NaAg2TlSe2 (P-3m1), (11-20) surface, 11.1 Å film | MS1 (remark: doubtful: it includes the strain energy of another functional's geometry) | surface energy: 0.29 J/m²
MoTa₃ (Imma), (110) facet, slab thickness = 7.9 Å | r2SCAN+SOC (remark: doubtful: it includes the strain energy of another functional's geometry) | surface energy: 3.02 J/m²
Hf2FePtSb2 (I-42d), (110) surface, 8.8 Å film | vdW-DF-cx (remark: doubtful: it includes the strain energy of another functional's geometry) | surface energy: 1.97 J/m²
CrTa₈ (I4/mmm), (110) facet, slab thickness = 13.8 Å | DFT-HSE06 (remark: doubtful: it includes the strain energy of another functional's geometry) | surface energy: 2.55 J/m²